DFT results

PET-MAD-S 1.6 (machine-learned potential) run on orthorhombic PtSi (Pnma), (001) surface plane, 8.9 Å slab finished: specific surface energy = 1.58 J/m2